crystal & system & theory & remark & result \\
\hline
2×1-reconstructed (100) face of silicon with each row consisting of identically oriented NH$_{2}$–Si–Si–H dimers & band of the wag of NH2 bonded to Si (mixed with the Si-N stretch of NH2 bonded to Si; 2 modes per cell) at the reacting site after the step N-H* + HfCl4 → N-HfCl3* + HCl, slab model with a cell area of 1.2 nm² & r²SCAN+rVV10 & not checked against measurements; this method's intensities are noisy on Si and Ge, and weak ones by twofold or more; the product may have lower forms & infrared intensity I$_{⊥}$ (per cell, field perpendicular to the surface plane) 43 km/mol \\
amorphous SiO2 with 4.1 OH per nm² & band of the rock of CH3 bonded to C (mixed with the C-C stretch of CH2 bonded to C and Si; skeletal bend at Si bonded to C and three O; the lower in wavenumber of 2 such; one mode per cell) at the reacting site after the step O-H* + Si(nPr)(OMe)3 → O-Si(nPr)(OMe)2* + MeOH, 1.5 nm² cell & r²SCAN+rVV10 & not checked against measurements; one small patch, and a learned potential made the glass; the product may have lower forms & infrared intensity I$_{⊥}$ (per cell, field perpendicular to the surface plane) 4.4 km/mol \\
bare β-Si3N4(0001) & band of the C-H stretch of CH3 bonded to C (mixed with the C-H stretch of CH2 bonded to C and N; the 2nd highest in wavenumber of 3 such; one mode per cell) at the reacting site after the step Hf(NEtMe)4 → Hf(NEtMe)3* + NEtMe*, 1.5 nm² cell & r²SCAN+rVV10 & not checked against measurements; the product may have lower forms & infrared intensity I$_{⊥}$ (per cell, field perpendicular to the surface plane) 8.2 km/mol \\
Ge(110) slab with H atoms on the remaining surface sites & band of the antisymmetric stretch of H bonded to Ge and Si (one mode per cell) at the reacting site after the step SiH3* → SiH* + H2(g) (at two bonded surface atoms (Ge-SiH3 and Ge-H)), slab model with a cell area of 1.4 nm² & r²SCAN+rVV10 & not checked against measurements; this method's intensities are noisy on Si and Ge, and weak ones by twofold or more; the product may have lower forms & infrared intensity I$_{⊥}$ (per cell, field perpendicular to the surface plane) 29 km/mol \\
hydroxylated α-Al2O3(0001), with 15.3 bridging OH per nm² & band of the O-H stretch of hydrogen-bonded OH bonded to two Al (one mode per cell) at the reacting site after the step O-H* + O-HfCl3* → (O)2HfCl2* + HCl (earlier: HfCl4 binds at O-H and loses Cl as HCl), 1.4 nm² cell & DFT-PBEsol & not checked against measurements; the product may have lower forms; rough, from few k-points & IR intensity per cell summed over both in-plane directions 680 km/mol \\
hydroxylated wurtzite ZnO(10$\bar{1}$0) slab bearing 3.0 terminal OH groups, 3.0 bridging OH groups and 3.0 H$_{2}$O molecules per square nanometer & band of the Zn-O stretch of OH bonded to Zn (mixed with the torsion of OH bonded to Zn; 4 modes per cell), slab model with a cell area of 1.3 nm² & r²SCAN+rVV10 & not checked against measurements & infrared intensity I$_{⊥}$ (per cell, field perpendicular to the surface plane) 45 km/mol \\
hydroxylated m-HfO$_{2}$(001) surface at a bridging OH coverage of 7.6 nm⁻² & band of the bend of OH bonded to two Hf (the 2nd highest in wavenumber of 5 such; one mode per cell) at the reacting site after the step O-H* + HfCl4 → O-HfCl3* + HCl, slab model with a cell area of 1.1 nm² & r²SCAN+rVV10 & not checked against measurements; the product may have lower forms & infrared intensity I$_{⊥}$ (per cell, field perpendicular to the surface plane) 0.9 km/mol \\